DFT results

Task: estimate the SevenNet-l3i5 (machine-learned potential) result for tetragonal ZrAlGa2 (#123).
Answer: elastic modulus C44 13.47 GPa, Voigt-Reuss-Hill Poisson ratio ν_VRH 0.428, v_L (polycrystal) 4.326 km s⁻¹, polycrystalline shear wave velocity 1.531 km s⁻¹ and Debye temperature from elastic wave velocities 200.3 K

Task: estimate the PET-OMAD-S (machine-learned potential) result for tetragonal Mg2AuAg (#123).
Answer: elastic modulus C44 53.96 GPa, Voigt-Reuss-Hill Poisson ratio ν_VRH 0.325, v_L (polycrystal) 3.726 km s⁻¹, polycrystalline shear wave velocity 1.896 km s⁻¹ and Debye temperature from elastic wave velocities 244.1 K

Q: What does MACE-MPA-0 (machine-learned potential) give for tetragonal ordered CdS0.5Se0.25Te0.25 (#121)?
A: The elastic modulus C44 is 20.52 GPa, the Voigt-Reuss-Hill Poisson ratio ν_VRH is 0.352, the v_L (polycrystal) is 3.489 km s⁻¹, the polycrystalline shear wave velocity is 1.668 km s⁻¹ and the Debye temperature from elastic wave velocities is 180.6 K.

Task: estimate the PET-OMAD-S (machine-learned potential) result for trigonal BAl3SbAs3 (#156).
Answer: elastic modulus C44 31.59 GPa, Voigt-Reuss-Hill Poisson ratio ν_VRH 0.304, hardness (Vickers, empirical estimate) 4.707 GPa, v_L (polycrystal) 5.159 km s⁻¹, polycrystalline shear wave velocity 2.740 km s⁻¹ and Debye temperature from elastic wave velocities 325.8 K

Task: estimate the SevenNet-0 (machine-learned potential) result for tetragonal RhIn2 (#140).
Answer: elastic modulus C44 17.86 GPa, Voigt-Reuss-Hill Poisson ratio ν_VRH 0.385, v_L (polycrystal) 3.837 km s⁻¹, polycrystalline shear wave velocity 1.658 km s⁻¹ and Debye temperature from elastic wave velocities 202.8 K

Task: estimate the PBEsol result for rhombohedral Zn3InAlSe6 (#146).
Answer: elastic modulus C44 20.14 GPa, Voigt-Reuss-Hill Poisson ratio ν_VRH 0.276, v_L (polycrystal) 3.804 km s⁻¹, polycrystalline shear wave velocity 2.115 km s⁻¹, Debye temperature from elastic wave velocities 242.8 K and reciprocal of the direction-averaged inverse hole effective mass 0.499 m₀

Q: What does MACE-MPA-0 (machine-learned potential) give for SrGaPO (P3m1)?
A: The elastic modulus C44 is 33.18 GPa, the Voigt-Reuss-Hill Poisson ratio ν_VRH is 0.270, the v_L (polycrystal) is 4.736 km s⁻¹, the polycrystalline shear wave velocity is 2.659 km s⁻¹ and the Debye temperature from elastic wave velocities is 326.8 K.

Task: estimate the MACE-MPA-0+D3(BJ) (machine-learned potential) result for ZnGa2SnN4 (I-4).
Answer: elastic modulus C44 121.7 GPa, Voigt-Reuss-Hill Poisson ratio ν_VRH 0.281, v_L (polycrystal) 6.443 km s⁻¹, polycrystalline shear wave velocity 3.554 km s⁻¹ and Debye temperature from elastic wave velocities 508.1 K

Task: estimate the PET-MAD-S 1.6 (machine-learned potential) result for tetragonal Ag2ZnI4 (#111).
Answer: elastic modulus C44 10.59 GPa, Voigt-Reuss-Hill Poisson ratio ν_VRH 0.337, v_L (polycrystal) 2.240 km s⁻¹, polycrystalline shear wave velocity 1.110 km s⁻¹ and Debye temperature from elastic wave velocities 111.9 K

Q: What does MACE-MPA-0+D3(BJ) (machine-learned potential) give for rhombohedral CsOsF6 (#166)?
A: The elastic modulus C44 is 3.83 GPa, the Voigt-Reuss-Hill Poisson ratio ν_VRH is 0.260, the v_L (polycrystal) is 2.223 km s⁻¹, the polycrystalline shear wave velocity is 1.266 km s⁻¹ and the Debye temperature from elastic wave velocities is 154.9 K.

Q: What does MACE-MPA-0 (machine-learned potential) give for tetragonal TiCoAl (#107)?
A: The elastic modulus C44 is 63.48 GPa, the Voigt-Reuss-Hill Poisson ratio ν_VRH is 0.327, the v_L (polycrystal) is 6.208 km s⁻¹, the polycrystalline shear wave velocity is 3.145 km s⁻¹ and the Debye temperature from elastic wave velocities is 436.7 K.

Task: estimate the PBEsol result for cubic LiHfPdGa (#216).
Answer: elastic modulus C44 102.3 GPa, Voigt-Reuss-Hill Poisson ratio ν_VRH 0.284, v_L (polycrystal) 4.704 km s⁻¹, polycrystalline shear wave velocity 2.584 km s⁻¹ and Debye temperature from elastic wave velocities 346.6 K